DFT results

a-Si₃N₄ surface bearing 4.3 NH₂ groups and 4.3 NH groups per nm², reaction N-H* + Ru(EtCp)(dmpd) → N-Ru(dmpd)* + EtCpH (Ru(EtCp)(dmpd) = (2,4-dimethylpentadienyl)(ethylcyclopentadienyl)ruthenium) at a full inhibitor layer of acetic acid (bound by AcOH + NH2* → C2H3O2* + NH3; 4.3 per nm²), 1.16 nm² cell; rev-vdW-DF2//r2SCAN+rVV10 (remark: not checked against measurements; a spectator ligand has slipped on or left its metal; its edge-sharing tetrahedra may be unusually reactive; one patch of a glass that a learned potential made; the slab has a lower form); ΔE‡ relative to the separated reactants 2.64 eV; activation barrier from the adsorbed state 3.49 eV; shift of the transition-state energy by the inhibitor, inhibited less uninhibited surface, each at its best site 1.47 eV; reaction energy from the separated reactants to the adsorbed products 2.63 eV
amorphous SiO₂ with a methylated surface, used as a model of SiOCH, having 2.8 Si-CH₃ and 1.4 OH per square nanometer, reaction O-H* + Ru(acac)2(CO)2 → O-Ru(acac)(CO)2* + Hacac (Ru(acac)2(CO)2 = bis(acetylacetonato)dicarbonylruthenium) at a full inhibitor layer of bis(dimethylamino)dimethylsilane (bound by SiMe2(NMe2)2 + H* → SiC4H12N* + C2H7N; 0.7 per nm²), 1.45 nm² cell; optB88-vdW//r2SCAN+rVV10 (remark: not checked against measurements; from a constrained structure, not a true saddle; one patch of a glass that a learned potential made; the slab may have a lower form); ΔE‡ relative to the separated reactants 0.25 eV; activation barrier from the adsorbed state 1.36 eV; shift of the transition-state energy by the inhibitor, inhibited less uninhibited surface, each at its best site 0.28 eV